{"compound": "Mo2AsS2", "space_group": "P21/m, #11", "method": "vdW-DF2", "theoretical E_gap [eV]": 0.0}
{"compound": "Co2CuAl3", "space_group": "P4/mmm, #123", "system": "(110) facet, 8.0 Å thick", "method": "hybrid DFT (HSE06)", "theoretical E_gap [eV]": 0.0}
{"compound": "ZrMo4", "space_group": "I4/m, #87", "system": "(100) facet, 10.7 Å thick", "method": "SG4", "theoretical E_gap [eV]": 0.0}
{"compound": "HfTiZr4Ga4", "space_group": "P4/m, #83", "method": "PBEsol+DMFT", "theoretical E_gap [eV]": 0.0}
{"compound": "Al", "space_group": "P4132", "system": "(001) surface, 10.4 Å film", "method": "hybrid DFT (HSE06)", "theoretical E_gap [eV]": 0.0, "expt.": "bulk Al (phase not stated): band gap 0 eV (a metal, no gap)"}
{"compound": "FeCu8", "space_group": "I4/mmm, #139", "system": "(001) facet, 5.3 Å thick", "method": "DFT (r2SCAN)", "remark": "not the ground state", "theoretical E_gap [eV]": 0.0}
{"compound": "Nb3MoNi2Cu2", "space_group": "P4mm, #99", "method": "DFT (r2SCAN)", "theoretical E_gap [eV]": 0.0}
{"compound": "Ni5AuCo2", "space_group": "I4/mmm", "method": "hybrid DFT (HSE06)", "theoretical E_gap [eV]": 0.0}
{"compound": "RhCu5", "system": "(010) film, around 7 angstroms thick, outermost copper swapped out for nickel", "method": "DFT (PBEsol)", "theoretical E_gap [eV]": 0.0}
{"compound": "IrRh2Pt", "space_group": "R-3m, #166", "system": "(11-20) facet, 4.1 Å thick", "method": "hybrid DFT (HSE06)", "theoretical E_gap [eV]": 0.0}
{"compound": "Cs2Rb2HgBi2", "space_group": "R-3m, #166", "system": "(11-20) facet, 6.4 Å thick", "method": "DFT (LDA)", "theoretical E_gap [eV]": 0.4}
{"compound": "SrPdPb3", "space_group": "Fmm2, #42", "method": "hybrid DFT (HSE06)", "theoretical E_gap [eV]": 0.0}
{"compound": "Mg2Hf2Pt3", "space_group": "R-3m, #166", "system": "(10-11) facet, 11.7 Å thick", "method": "hybrid DFT (HSE06)", "theoretical E_gap [eV]": 0.0}
{"compound": "Ta2NbWC4", "space_group": "P4mm, #99", "system": "(110) facet, 8.8 Å thick", "method": "hybrid DFT (HSE06)", "theoretical E_gap [eV]": 0.0}
{"compound": "Ti4MoCo3", "space_group": "P4/mmm", "system": "(110) surface, 8.5 Å film", "method": "hybrid DFT (HSE06)", "theoretical E_gap [eV]": 0.0}
{"compound": "Mo4BSi", "space_group": "P4/mcc, #124", "system": "(101) facet, 9.2 Å thick", "method": "HSE12s", "theoretical E_gap [eV]": 0.0}
{"compound": "MgCd4SeTe4", "space_group": "Cm", "system": "(010) surface, 9.1 Å film", "method": "hybrid DFT (HSE06)", "theoretical E_gap [eV]": 2.4}
{"compound": "CrIrGa2", "space_group": "Fm-3m, #225", "method": "DFT (r2SCAN)", "theoretical E_gap [eV]": 0.0}
{"compound": "La3GeS2", "space_group": "P-3m1, #164", "system": "(11-20) facet, 10.6 Å thick", "method": "hybrid DFT (HSE06)", "theoretical E_gap [eV]": 0.0}
{"compound": "NiAu2In", "space_group": "I4/mmm, #139", "system": "(100) facet, 8.1 Å thick", "method": "hybrid DFT (HSE06)", "theoretical E_gap [eV]": 0.0}
{"compound": "SnGe2", "space_group": "I41/amd", "system": "(001) surface, 4.5 Å film, hydrogen-capped", "method": "hybrid DFT (HSE06)", "theoretical E_gap [eV]": 3.0}
{"compound": "WPd8", "space_group": "I4/mmm, #139", "method": "mBEEF", "theoretical E_gap [eV]": 0.0}
{"compound": "ordered GeSe0.5Te0.5", "system": "sheet", "method": "hybrid DFT (HSE06)", "theoretical E_gap [eV]": 0.9}
{"compound": "Hf2ReS3Se2Te", "space_group": "Cm, #8", "method": "rev-vdW-DF2", "theoretical E_gap [eV]": 0.0}
{"compound": "MgTl2SiTe4", "space_group": "I-42m, #121", "system": "(100) facet, 8.3 Å thick", "method": "hybrid DFT (HSE06)", "theoretical E_gap [eV]": 1.5}
{"compound": "TaWMo2", "space_group": "Imm2, #44", "method": "HISS", "theoretical E_gap [eV]": 0.0}
{"compound": "ordered AuBr0.5I0.5", "space_group": "P42cm, #101", "system": "sheet, 4-layer-thick film", "method": "TASK", "theoretical E_gap [eV]": 0.5}
{"compound": "PtNi3Al6", "space_group": "P3m1, #156", "method": "HISS", "theoretical E_gap [eV]": 0.0}
{"compound": "BaAg2O2", "space_group": "I41/amd, #141", "method": "hybrid DFT (HSE06)", "theoretical E_gap [eV]": 3.1}
{"compound": "Pt2Ag", "space_group": "P-3m1, #164", "system": "(10-10) facet, 11.9 Å thick", "method": "optB88-vdW", "theoretical E_gap [eV]": 0.0}
{"compound": "Ni2AuCu", "space_group": "P4mm, #99", "system": "(110) facet, 7.7 Å thick", "method": "hybrid DFT (HSE06)", "theoretical E_gap [eV]": 0.0}
{"compound": "Cd2HgSe2Te", "space_group": "Imm2", "system": "(010) surface, 11.1 Å film", "method": "HSE12+SOC", "theoretical E_gap [eV]": 1.6}